Computed values

1. Fd-3m MgAl2O4(111) on P63/mmc WSe2(0001): r2SCAN+rVV10 with HSE06 band edges valence band step from WSe2 to MgAl2O4 -0.504 eV, conduction band step from WSe2 to MgAl2O4 5.35 eV
2. Sr-Al-Sn compound Sr3Al2Sn2 (Immm, no. 71): DFT (r2SCAN) G-modulus 28 GPa, E-modulus 69 GPa